## polar orthorhombic ZrO₂ (space group Pca2_1) with 12.5% of the cations replaced by Sc and 6.25% of the anions replaced by F, stress-free, one quasi-random Zr28Sc4O60F4 cell, uniform polarization reversal through the tetragonal structure
r2SCAN results
remark: the same calculation in r2SCAN+rVV10 missed its lab check; real films switch at far lower fields
intrinsic coercive field from the path's steepest slope (forward): 13.8 MV/cm
intrinsic coercive field from the path's steepest slope (backward): 11.7 MV/cm

## polar orthorhombic (Pca21) HfO2 with Gd on 6.25% of the cation sites, Ce on 3.12% of the cation sites and compensating vacancies on 1.56% of the O sites, stress-free, one quasi-random Hf29Gd2CeO63 cell, uniform polarization reversal with the polar and spacer layers swapping roles
r2SCAN+rVV10 results
remark: this method missed its lab check; another path to the same state is lower; real films switch at far lower fields
intrinsic coercive field from the path's steepest slope (forward): 16.0 MV/cm
intrinsic coercive field from the path's steepest slope (backward): 11.8 MV/cm

## polar orthorhombic HfO₂ (space group Pca2_1) with 6.25% of the cations replaced by Y and 3.12% of the anions replaced by F, stress-free, one quasi-random Hf30Y2O62F2 cell, uniform polarization reversal with the polar and spacer layers swapping roles
PBEsol results
remark: the same calculation in r2SCAN+rVV10 missed its lab check; another path to the same state is lower; real films switch at far lower fields
intrinsic coercive field from the path's steepest slope (forward): 16.8 MV/cm
intrinsic coercive field from the path's steepest slope (backward): 11.6 MV/cm

## (Zn, Ta)-codoped w-GaN with Zn on 16.7% and Ta on 8.33% of cation sites, stress-free, one quasi-random Ga36Zn8Ta4N48 cell, uniform polarization reversal through the layered hexagonal structure
LDA results
remark: the same calculation in r2SCAN+rVV10 missed its lab check; real films switch at far lower fields
intrinsic coercive field from the path's steepest slope (forward): 33.6 MV/cm
intrinsic coercive field from the path's steepest slope (backward): 32.4 MV/cm

## w-AlN:Y with Y at 16.7% of cation sites, (0001) film at -1% biaxial strain, one quasi-random Al40Y8N48 cell, uniform polarization reversal through the layered hexagonal structure
LDA results
remark: the same calculation in r2SCAN+rVV10 missed its lab check; real films switch at far lower fields
intrinsic coercive field from the path's steepest slope (forward): 35.9 MV/cm
intrinsic coercive field from the path's steepest slope (backward): 35.4 MV/cm

## polar orthorhombic ZrO₂ (space group 29) with cation-site Mg at 3.12% and compensating O vacancies on 1.56% of the O sublattice, (111) film at -2% biaxial strain, one quasi-random Zr31MgO63 cell, uniform polarization reversal through the tetragonal structure
r2SCAN results
remark: the same calculation in r2SCAN+rVV10 missed its lab check; probably an upper bound; real films switch at far lower fields
intrinsic coercive field from the path's steepest slope (forward): 6.7 MV/cm
intrinsic coercive field from the path's steepest slope (backward): 4.8 MV/cm

## polar orthorhombic Hf₀.₅Zr₀.₅O₂ (space group 29) with cation-site Sc at 6.25% and compensating O vacancies on 1.56% of the O sublattice, (111) film at -1% biaxial strain, one quasi-random Hf15Zr15Sc2O63 cell, uniform polarization reversal through the tetragonal structure
PBEsol results
remark: the same calculation in r2SCAN+rVV10 missed its lab check; real films switch at far lower fields
intrinsic coercive field from the path's steepest slope (forward): 12.3 MV/cm
intrinsic coercive field from the path's steepest slope (backward): 11.1 MV/cm

## charge-compensated Gd/Ti co-doped polar orthorhombic ZrO₂ (Pca2_1) with Gd on 6.25% and Ti on 3.12% of cation sites and vacancies on 1.56% of O sites, stress-free, one quasi-random Zr29Gd2TiO63 cell, uniform polarization reversal with oxygen crossing the cation planes, through Pbcm
r2SCAN results
remark: the same calculation in r2SCAN+rVV10 missed its lab check; real films switch at far lower fields
intrinsic coercive field from the path's steepest slope (forward): 13.9 MV/cm
intrinsic coercive field from the path's steepest slope (backward): 15.0 MV/cm

## charge-compensated Ga/Sc co-doped polar orthorhombic ZrO₂ (Pca2_1) with Ga on 3.12% and Sc on 3.12% of cation sites and vacancies on 1.56% of O sites, stress-free, one quasi-random Zr30GaScO63 cell, uniform polarization reversal with oxygen crossing the cation planes, through Pbcm
r2SCAN+rVV10 results
remark: this method missed its lab check; real films switch at far lower fields
intrinsic coercive field from the path's steepest slope (forward): 13.3 MV/cm
intrinsic coercive field from the path's steepest slope (backward): 13.1 MV/cm

## polar orthorhombic ZrO₂ (space group 29) with cation-site Gd at 6.25% and compensating O vacancies on 1.56% of the O sublattice, (111) film at -2% biaxial strain, one quasi-random Zr30Gd2O63 cell, uniform polarization reversal with the polar and spacer layers swapping roles
PBEsol results
remark: the same calculation in r2SCAN+rVV10 missed its lab check; the polar phase is strongly distorted; real films switch at far lower fields
intrinsic coercive field from the path's steepest slope (forward): 4.9 MV/cm
intrinsic coercive field from the path's steepest slope (backward): 3.7 MV/cm

## polar orthorhombic ZrO₂ (space group 29) with cation-site Ca at 3.12% and compensating O vacancies on 1.56% of the O sublattice, (111) film at +3% biaxial strain, one quasi-random Zr31CaO63 cell, uniform polarization reversal with the polar and spacer layers swapping roles
r2SCAN results
remark: the same calculation in r2SCAN+rVV10 missed its lab check; real films switch at far lower fields
intrinsic coercive field from the path's steepest slope (forward): 5.3 MV/cm
intrinsic coercive field from the path's steepest slope (backward): 4.6 MV/cm

## polar orthorhombic ZrO₂ (space group 29) with cation-site Sc at 6.25% and compensating O vacancies on 1.56% of the O sublattice, (001) film at -2% biaxial strain, one quasi-random Zr30Sc2O63 cell, uniform polarization reversal with oxygen crossing the cation planes, through Pbcm
r2SCAN+rVV10 results
remark: this method missed its lab check; real films switch at far lower fields
intrinsic coercive field from the path's steepest slope (forward): 16.8 MV/cm
intrinsic coercive field from the path's steepest slope (backward): 16.3 MV/cm